Computed values

monoclinic TlSeS (P2_1/c, no. 14) was studied in HSE, where its mean distance d_avg of the 5 nearest atoms from the Tl site equals 2.775 Å.